wurtzite CdS / vdW-DF3-opt2 / theoretical band gap: 1.00 eV; vs experiment: band gap 2.4 eV (295 K)
full-Heusler Na₂TlSb / HSE / net magnetic moment: 0.00 μB/atom
Sb₂SiO₅ (space group C2/c, monoclinic) / GGA-PBEsol / theoretical least direct gap: 3.47 eV
rubidium thallium selenide RbTlSe (space group P4/nmm, tetragonal) / r2SCAN+rVV10 / density: 5.89 g/cm³ / energy above competing phases: 61 meV/atom / cohesive energy: 2.79 eV/atom
CaMg2PdAg2 (space group P-3m1) / GGA-PBEsol / volume: 19.0 Å³/atom
rhodium indium nitride Rh₃InN (space group Pm3̄m, cubic) / the learned potential PET-MAD, at its own relaxed structure and not DFT's / volume in a learned potential, at its own relaxed structure: 13.56 Å³ per atom / formation energy in a learned potential, at its own relaxed structures: -0.179 eV per atom / energy above rivals in a learned potential, at its own relaxed structures: 33 meV per atom
Yb2Pd3Ge5 (space group Ibam) / r²SCAN / volume: 18.5 Å³/atom
CaCu₂Ga₂ intermetallic (space group I4/mmm, tetragonal) / r²SCAN / volume: 17.6 Å³/atom